r²SCAN+U run on V2CaO4 (space group Fddd) finished: bulk modulus B_0 = 114 GPa
r2SCAN meta-GGA run on Mg4B6O13 (space group I-43m) finished: bulk modulus B_0 = 183 GPa
r²SCAN+rVV10 run on CdCs2GeTe4 (space group Pca21) finished: bulk modulus B_0 = 17 GPa
r2SCAN meta-GGA run on PtGd3P3 (space group P63/mmc) finished: bulk modulus B_0 = 104 GPa
r²SCAN+rVV10 run on ZnCdTeSe (space group R3m) finished: bulk modulus B_0 = 53 GPa
DFT (PBEsol) run on Ga2Nb3Ti3 (space group R32) finished: bulk modulus B_0 = 150 GPa
r2SCAN meta-GGA run on In2GeAs (space group P-4m2) finished: bulk modulus B_0 = 50 GPa
r2SCAN meta-GGA run on ScGe3 (space group Cmcm) finished: bulk modulus B_0 = 86 GPa
DFT (PBEsol) run on Ni2AsS (space group P-6m2) finished: bulk modulus B_0 = 156 GPa
r²SCAN+rVV10 run on PbHfS3 (space group R3c) finished: bulk modulus B_0 = 75 GPa
r²SCAN+rVV10 run on ZnAgPS4 (space group I-4) finished: bulk modulus B_0 = 43 GPa
r2SCAN meta-GGA run on LiAgAl2S4 (space group I-4) finished: bulk modulus B_0 = 58 GPa
r²SCAN+rVV10 run on LuFrO2 (space group Pbca) finished: bulk modulus B_0 = 45 GPa
r²SCAN+rVV10 run on Li3SrTa4O12 (space group Im-3) finished: bulk modulus B_0 = 152 GPa
r²SCAN+rVV10 run on NiCs2Te2 (space group C2) finished: bulk modulus B_0 = 13 GPa
r2SCAN meta-GGA run on Zn(OH)2·H2O (space group P31c) finished: bulk modulus B_0 = 27 GPa
DFT (PBEsol) run on Hf3CaS6 (space group C2/m) finished: bulk modulus B_0 = 53 GPa
r2SCAN meta-GGA run on RuBa2O5 (space group I4mm) finished: bulk modulus B_0 = 55 GPa
r2SCAN meta-GGA run on NaK2PO4 (space group Pnma) finished: bulk modulus B_0 = 42 GPa
r2SCAN meta-GGA run on MoNb2Se (space group P4mm) finished: bulk modulus B_0 = 74 GPa
r²SCAN+rVV10 run on RhTa9Sb2 (space group P-3c1) finished: bulk modulus B_0 = 211 GPa
r2SCAN meta-GGA run on Os4Tc4CN (space group P3m1) finished: bulk modulus B_0 = 394 GPa
r2SCAN meta-GGA run on InSn2SbO8 (space group C2/c) finished: bulk modulus B_0 = 189 GPa
r2SCAN meta-GGA run on AlMgBi2La2Sr5O9 (space group Cmmm) finished: bulk modulus B_0 = 62 GPa
r2SCAN meta-GGA run on Ag3Ge2Si3P6 (space group I-43m) finished: bulk modulus B_0 = 81 GPa
r2SCAN meta-GGA run on Pt2MoO4 (space group R-3m) finished: bulk modulus B_0 = 107 GPa
r2SCAN meta-GGA run on AgCu3P8 (space group P1) finished: bulk modulus B_0 = 72 GPa
DFT (PBEsol) run on Zr2Mo3Tc4Pb (space group P4/mmm) finished: bulk modulus B_0 = 186 GPa
r²SCAN+rVV10 run on MoO3 (space group R3c) finished: bulk modulus B_0 = 42 GPa
r2SCAN meta-GGA run on PtIrCo4 (space group P4/mmm) finished: bulk modulus B_0 = 226 GPa
r2SCAN meta-GGA run on Cu6NaKS4 (space group R-3m) finished: bulk modulus B_0 = 22 GPa
r2SCAN meta-GGA run on Mn2Si (space group P4/nmm) finished: bulk modulus B_0 = 118 GPa